First-principles data

We ran PET-OMat-S (machine-learned potential) on Sc3HfZr2Ir6 (space group Cmmm) and found that its V/N is 17.4 Å³ per atom.

When IrGeSe (space group No. 4) is calculated with HSE12s, the effective mass of electrons is 0.93 m_0.